Computed values

Ca5As5P3 [Cm] by optPBE-vdW => energy of mixing from Ca5P8 and Ca5As8 in the C2/m structure -3.645 meV/atom